Ba3Mg2Zn (P4/mmm, #123), neutral interstitial zinc, 24-atom simulation cell by HSEsol => N(E) within ~0.4 eV of EF 0.748 states/eV per atom
Mg2ScPd3 (P4/mmm, #123), neutral vacancy on the magnesium sublattice, 48-atom simulation cell by r²SCAN+D3(BJ) => N(E) within ~0.4 eV of EF 0.398 states/eV per atom
Ti3Nb2 (I4/mmm) by vdW-DF => N(E) within ~0.4 eV of EF 1.597 states/eV per atom
NbCr6Sn5Ge (P-6m2) by r²SCAN => N(E) within ~0.4 eV of EF 0.997 states/eV per atom
Au9CuIn2 (P4/mmm, #123) by HISS => N(E) within ~0.4 eV of EF 0.249 states/eV per atom
ZrHf3TaCo (Imm2) by GAM => N(E) within ~0.4 eV of EF 1.067 states/eV per atom, degree of spin polarisation around EF -1.25 %, highest spin moment of any atom 0.959 μ_B
fcc palladium, substitutional tantalum impurity, 3.7% Ta substitution by PBEsol => N(E) within ~0.4 eV of EF 1.385 states/eV per atom
Y4Ir4Ga (C2/m, #12), neutral vacancy on the iridium sublattice (10-fold site), 27-atom simulation cell by BEEF-vdW => N(E) within ~0.4 eV of EF 0.605 states/eV per atom
aluminum (Al) (P31m, #157), neutral aluminum vacancy (site 3 of 4), 54-atom simulation cell by mBEEF => N(E) within ~0.4 eV of EF 0.436 states/eV per atom
Zr4CO (Pnc2), neutral Zr vacancy (next to 2 C and 1 O), 24-atom cell by r²SCAN => N(E) within ~0.4 eV of EF 0.667 states/eV per atom
Ti4Mo (P-1, #2) by MS-B86bl => N(E) within ~0.4 eV of EF 1.359 states/eV per atom
Sr3Cu2O5 (Immm, #71) by LDA => N(E) within ~0.4 eV of EF 0.198 states/eV per atom
Ba2SbTe5 (I4mm, #107), tin incorporated on the antimony sublattice, substitution level 1/4 by HSE12s => N(E) within ~0.4 eV of EF 0.180 states/eV per atom
ZrTaCo4 (F-43m), Ti substituting for Zr, 1 in 4 by r²SCAN+rVV10 => N(E) within ~0.4 eV of EF 1.060 states/eV per atom, degree of spin polarisation around EF -0.13 %, total spin moment ms of the cell 19.98 μ_B, highest spin moment of any atom 1.535 μ_B
Ca2Cu4ZnGe3 (P-4m2, #115), neutral germanium on the calcium site, 30-atom simulation cell by r²SCAN+rVV10 => N(E) within ~0.4 eV of EF 0.372 states/eV per atom
NiAs-type titanium monoselenide (P6_3/mmc, #194), lead incorporated on the titanium sublattice, substitution level 1/18 by LDA => N(E) within ~0.4 eV of EF 0.790 states/eV per atom
B2 MoW (Pm-3m) by MS2 => N(E) within ~0.4 eV of EF 0.516 states/eV per atom, mixing enthalpy (reference states: Mo and W, both in space group Im-3m) -12.12 meV/atom
ScNi6P4 (P-6m2, #187), neutral vacancy on the phosphorus sublattice (9-fold site), 33-atom simulation cell by HISS => N(E) within ~0.4 eV of EF 0.282 states/eV per atom
SrMg2Rh (Cmcm, #63), lithium incorporated on the magnesium sublattice, substitution level 1/16 by SG4 => N(E) within ~0.4 eV of EF 0.508 states/eV per atom
Y3AgIn5 (P31m, #157), neutral vacancy on the yttrium sublattice, 27-atom simulation cell by r²SCAN+SOC => N(E) within ~0.4 eV of EF 0.384 states/eV per atom
LaRu2Sb2 (P4/nmm, #129) by r²SCAN => N(E) within ~0.4 eV of EF 0.599 states/eV per atom
SrPd6Si4 (P-6m2, #187), platinum incorporated on the palladium sublattice (12-fold site), substitution level 1/18 by PBEsol => N(E) within ~0.4 eV of EF 0.369 states/eV per atom
Hf2PSe (R3m, #160) by LDA => N(E) within ~0.4 eV of EF 0.547 states/eV per atom
L12 NbRu3 (Pm-3m, #221), aluminum incorporated on the niobium sublattice, 25% Al substitution by PBEsol+SOC => N(E) within ~0.4 eV of EF 1.172 states/eV per atom